- TaW2N3 [R32]: PBEsol incompressibility 391 GPa
- ScPd2Cu [P4/mmm]: PET-OMAD-S (machine-learned potential) incompressibility 143 GPa
- CaHfSb2 [R3m]: PBEsol incompressibility 60 GPa
- Zr5VAu2 [P-4m2]: PBEsol (remark: not the ground state) incompressibility 136 GPa
- Mg3RuGa3Ge2 [P-62m]: PBEsol incompressibility 76 GPa
- Na2CdSnTe4 [I-4]: PBEsol incompressibility 19 GPa
- NbIn2 [P4/mmm]: HSEsol incompressibility 112 GPa
- Al3SnCu2 [Fmm2]: PET-OMat-S (machine-learned potential) incompressibility 77 GPa